Computed values

- diamond cubic Si (Fd-3m), Bi substitutional paired with a Zn substitutional, charge 0, spin 1/2, about Cs symmetry, nucleus: Si with 3 Si at 2.33 to 2.34 Å and 1 Zn at 2.44 Å, with the most spin: PBEsol on HSE06 geometries (remark: probably depends on the cell's size; the isotropic part lacks core polarization) ²⁹Si a_iso -44.6 MHz, ²⁹Si dipolar hyperfine coupling T (A∥ = a_iso + 2T) -19.2 MHz